First-principles data

Formula; Symmetry; System; Theory; Vacuum work function [eV]; lab value
CoNi2Si6; Immm; (001) surface, 5.7 Å film; DFT-PBEsol; 5.04; -
MnP-type palladium monosilicide (010); No. 62; d_slab = 8.6 Å; DFT-PBE; 4.69; -
ZnNiTe2; P-3m1; (10-10) surface, 7.3 Å film; DFT-PBE; 4.68; -
As₄Mo₅ (110); No. 87; d_slab = 13.5 Å; DFT-PBEsol; 4.21; -
Fe2O3; R-3c; (0001) surface, 6.6 Å film; DFT-PBE; 4.20; work function = 4.5 eV (α, single crystal, (0001) face, ion-bombarded surface)
TiW (100); No. 65; d_slab = 7.8 Å; DFT-PBE; 3.65; -
ZnSiPAs; -; (11-20) film, about 8 Å thick (on the ordered crystal's own axes), with Sb for the outermost As; optB86b-vdW; 4.89; -
ruthenium (Ru); -; (101̄0) thin film, roughly 12 Å in thickness, outermost Ru sites occupied by Ni; DFT-r2SCAN; 5.05; -